* 4H-silicon carbide, Cr_Si center, 4H polytype, hexagonal (h) Si site, neutral, 2 unpaired electrons, 1e20 defects/cm³: HSE06 (partly with r2SCAN force constants) + T-matrix and Boltzmann transport (remark: the same calculation in r2SCAN missed its lab check; leaves out scattering by the defect's spin or reorientation; from a small supercell, whose images affect the defect strongly) mean phonon-defect scattering rate (2 THz) 0.13 ns⁻¹, mean phonon-defect scattering rate (3 THz) 0.78 ns⁻¹, mean phonon-defect scattering rate (4 THz) 3.3 ns⁻¹, mean phonon-defect scattering rate (6 THz) 90 ns⁻¹, mean phonon-defect scattering rate (8 THz) 120 ns⁻¹, mean phonon-defect scattering rate (12 THz) 63 ns⁻¹